## rhombohedral Gd3BiO6 (gadolinium bismuth oxide) (R-3m)
HSE06 results
computed smallest direct gap: 1.25 eV

## rhombohedral intermetallic CsPd3 (R-3)
r2SCAN results
formation energy: 0.24 eV/atom

## AgRu(SO4)2 (C2/m)
HSE06 results
computed smallest direct gap: 2.39 eV

## monoclinic BeGa2N2 (beryllium gallium nitride) (Cm)
r2SCAN results
magnetization M: 0.00 μ_B/atom

## CaY2Sb3 (Immm)
r2SCAN results
elastic shear modulus: 23 GPa
Young modulus: 60 GPa

## orthorhombic Y2FeSbO7 (Imma), (010) surface
r2SCAN+U results
surface energy: 1.19 J m⁻²

## trigonal Rb2Sc6Se9 (rubidium scandium selenide) (P-31m)
r2SCAN results
formation energy: -1.90 eV/atom

## orthorhombic Hf8N (hafnium nitride) (Pnnm), (001) surface
r2SCAN results
surface energy: 2.17 J m⁻²